First-principles data

compound, symmetry, case, theory, remark, result
Ru2CoNi, R-3m, -, PBEsol, -, density of states N(E) averaged over approximately EF ± 0.2 eV 1.273 states/eV per atom; Fermi velocity averaged over the Fermi surface 3.548 10⁵ m/s; spin polarization ratio near the Fermi energy -5.80 %; G_VRH 157.7 GPa; Young's modulus E in the Hill approximation 398.2 GPa; elastic constant C11 522.6 GPa
AlW4Se8, "F-43m, #216", "(001) surface, 10.1 Å thick", r2SCAN+D3(BJ)+SOC, -, density of states N(E) averaged over approximately EF ± 0.2 eV 0.368 states/eV per atom
indium(I) selenide (In2Se), "C2/m, #12", "(110) surface, 7.8 Å thick", r2SCAN, -, density of states N(E) averaged over approximately EF ± 0.2 eV 0.227 states/eV per atom
TaCo2NiSi5, -, "(11-20) film, about 8 Å thick (on the ordered crystal's own axes), with Pt for the outermost Co", PBEsol, -, density of states N(E) averaged over approximately EF ± 0.2 eV 0.416 states/eV per atom
V2MnPd8, -, "(100) film, about 13 Å thick (on the ordered crystal's own axes), with Au for the outermost Pd", r2SCAN, -, density of states N(E) averaged over approximately EF ± 0.2 eV 0.676 states/eV per atom; spin polarization ratio near the Fermi energy 38.66 %; highest spin moment of any atom 4.318 Bohr magnetons
fcc zirconium, -, "(110) surface, 14.2 Å thick", r2SCAN, -, density of states N(E) averaged over approximately EF ± 0.2 eV 1.382 states/eV per atom
Al2Rh6B, "Fm-3m, #225", -, optB88-vdW, -, density of states N(E) averaged over approximately EF ± 0.2 eV 0.710 states/eV per atom
IrFe3, "Pmmn, #59", "(100) surface, 4.0 Å thick", HSE06, -, density of states N(E) averaged over approximately EF ± 0.2 eV 0.444 states/eV per atom; spin polarization ratio near the Fermi energy -37.18 %; highest spin moment of any atom 3.374 Bohr magnetons
YScSi, I4/mmm, "(100) surface, 8.3 Å film", PBEsol, -, density of states N(E) averaged over approximately EF ± 0.2 eV 1.412 states/eV per atom
Ni4CaBaGe2, "P-6m2, #187", "(11-20) surface, 8.1 Å thick", r2SCAN, doubtful, density of states N(E) averaged over approximately EF ± 0.2 eV 0.762 states/eV per atom
Mo2WTa, "Immm, #71", "(010) surface, 4.5 Å thick", PBEsol, -, density of states N(E) averaged over approximately EF ± 0.2 eV 1.298 states/eV per atom
Nb3HfCN2, "Imm2, #44", "(100) surface, 11.0 Å thick", r2SCAN, -, density of states N(E) averaged over approximately EF ± 0.2 eV 0.470 states/eV per atom
FeGa2Al6, P-62m, "(10-10) surface, 18.2 Å film", r2SCAN, -, density of states N(E) averaged over approximately EF ± 0.2 eV 0.272 states/eV per atom; spin polarization ratio near the Fermi energy 8.10 %; highest spin moment of any atom 1.241 Bohr magnetons
Al4Co3Mn, "P4/mmm, #123", "(110) surface, 6.0 Å thick", WC, -, density of states N(E) averaged over approximately EF ± 0.2 eV 0.751 states/eV per atom; spin polarization ratio near the Fermi energy -15.22 %; highest spin moment of any atom 3.197 Bohr magnetons
RhSr2BaO5, "Immm, #71", "(010) surface, 5.9 Å thick", PBEsol, -, density of states N(E) averaged over approximately EF ± 0.2 eV 0.481 states/eV per atom; spin polarization ratio near the Fermi energy -45.31 %; highest spin moment of any atom 0.396 Bohr magnetons
GaFeZr4, "P4/mcc, #124", "(110) surface, 9.1 Å thick", PBEsol, -, density of states N(E) averaged over approximately EF ± 0.2 eV 0.994 states/eV per atom